Simulation summary

orthorhombic BO6V3 in Pnma, (210) facet
functional: r2SCAN+U
adsorption energy of H2O at a cation site: -1.33 eV
adsorption energy of NH3 at a cation site: -1.51 eV
cation-site adsorption energy of H2O relative to that of NH3: 0.18 eV

monoclinic NiO4W in P2/c, (010) facet, on: cation
functional: r2SCAN+U
adsorption energy of H2O at a cation site: -1.00 eV
adsorption energy of NH3 at a cation site: -1.24 eV
cation-site adsorption energy of H2O relative to that of NH3: 0.24 eV